{"compound": "cesium tellurate", "space_group": "I4/mmm", "method": "MACE-MPA-0 (machine-learned potential)", "remark": "without LO-TO splitting", "highest-frequency Γ mode without LO–TO splitting [cm^-1]": 701}